DFT results

* carbon (P43212): DFT-PBEsol shear modulus (Hill average) 500.5 GPa, Young's modulus (Hill average) 1073 GPa, energy relative to the P63/mmc structure 854.8 meV/atom, Poisson's ratio (Hill average) 0.072, Vickers hardness (empirical estimate) 75.58 GPa; vs experiment: C (cubic, Fd-3m): shear modulus 532.23 GPa (298 K); C (diamond, Fd-3m): Young's modulus 1141 GPa, Poisson's ratio 0.07 (CVD), Knoop hardness 7000 kgf/mm² (298 K)
* ordered Sc0.5In0.5N (R-3m): DFT-PBEsol hole mass (harmonic mean over directions) 0.403 m_e, shear modulus (Hill average) 110.2 GPa, Young's modulus (Hill average) 278.3 GPa, elastic constant C11 384.3 GPa, elastic constant C12 113.9 GPa
* Au2Sc (I4/mmm): SevenNet-l3i5 (machine-learned potential) volume 18.8 Å³ per atom
* In2GaS4 (P3m1): PBE+D3(BJ) formation energy -0.60 eV per atom
* GdGaAl2O6 (Cm): r2SCAN+rVV10 (remark: doubtful: it includes the strain energy of another functional's geometry) formation energy -3.07 eV per atom
* Pb2SbF (P4/mmm), on the lattice of Ba2SbF: RPBE elastic constant C13 3.48 GPa, elastic constant C33 27.04 GPa, elastic constant C44 8.85 GPa, Poisson's ratio (Hill average) 0.263
* AsTe (Fm-3m), +2.4% uniaxial strain along [111]: PBE+D3 volume 26.1 Å³ per atom
* In3NPAs (P3m1): PET-OMAD-S (machine-learned potential) (remark: without LO-TO splitting) highest zone-center phonon 483 cm⁻¹
* CoRu (P3m1), +1.6% uniaxial strain along [0001]: WC magnetic moment 0.60 μB per atom
* Ag3LaBa2O7 (Pmmm): DFT-PBE density 6.592 g/cm³, mean distance to the nearest neighbour 2.243 Å, lattice constant a 4.040 Å, lattice constant b 4.241 Å, lattice constant c 12.49 Å, mean distance from the Ag site to its first shell of neighbours 2.132 Å
* ordered W0.125Mo0.875 (P2/m): PET-OMat-S (machine-learned potential) volume 15.8 Å³ per atom
* MgCdTe2 (P3m1), -3% uniaxial strain along [11-20]: PET-MAD-S 1.6 (machine-learned potential) volume 34.1 Å³ per atom
* hcp copper: DFT-r2SCAN density of states within about 0.2 eV of the Fermi level 0.309 states/eV per atom, mean Fermi velocity 10.11 10⁵ m/s
* CaSnO2S (P4/mmm), at 3 GPa: DFT-PBEsol volume 15.9 Å³ per atom
* ordered AlAs0.5Sb0.5 (P-4m2), -2% uniaxial strain along [110]: DFT-PBE volume 26.7 Å³ per atom
* MgPbLi2P2O8 (P-3): DFT-PBE formation energy -2.34 eV per atom
* Ni5Mg4Ga (P4/m): DFT-PBE volume 13.8 Å³ per atom
* ordered Na0.75Rb0.25F (Imma), Imma order with 50% unlike pairs: MS2 (remark: doubtful) hole mass (harmonic mean over directions) 1.908 m_e
* Al2YScO6 (R32): SevenNet-l3i5 (machine-learned potential) formation energy -3.21 eV per atom
* BiGaMo6 (Pm-3): vdW-DF2 (remark: doubtful: it includes the strain energy of another functional's geometry) formation energy 0.44 eV per atom
* body-centered tetragonal indium metal: DFT-r2SCAN density of states within about 0.2 eV of the Fermi level 0.439 states/eV per atom, mean Fermi velocity 15.87 10⁵ m/s, elastic constant C11 47.25 GPa, elastic constant C12 42.38 GPa, elastic constant C13 39.18 GPa, elastic constant C33 46.07 GPa; vs experiment: C11 45.2 GPa (tetragonal, single crystal), C12 40.1 GPa (body-centered tetragonal, single crystal, 298 K, adiabatic), C13 41.5 GPa (tetragonal, single crystal), C33 45.15 GPa (bct, single crystal, 300 K)
* RuTiW2O8 (P2/m), +1% biaxial strain in the (001) plane: DFT-PBE lattice constant a 4.876 Å, lattice constant b 2.894 Å, lattice constant c 9.518 Å, density 7.970 g/cm³, mean distance to the nearest neighbour 1.961 Å, shortest distance from Ru to its first shell of neighbours 2.034 Å
* Ga3P2As (P3m1): DFT-HSE06 calculated band gap 1.97 eV
* ordered Hf0.5Ti0.5N (P4/mmm), +1.5% biaxial strain in the (001) plane: DFT-PBE density of states within about 0.2 eV of the Fermi level 0.413 states/eV per atom, mean Fermi velocity 7.314 10⁵ m/s